{"compound": "monoclinic AlGa3N4 (010) [wurtzite (11-20)]/cubic AlAs (110) interface", "method": "r2SCAN+rVV10 with HSE06 band edges", "valence offset (film less substrate) [eV]": -1.16, "conduction offset (film less substrate) [eV]": 0.59}